r2SCAN+rVV10 predicts that FeOsC$_{8}$O$_{8}$ (space group C2/m, No. 12) has an average distance from Os to its 4 nearest neighbors of 1.943 Å and an average distance from Fe to its 4 nearest neighbors of 1.790 Å.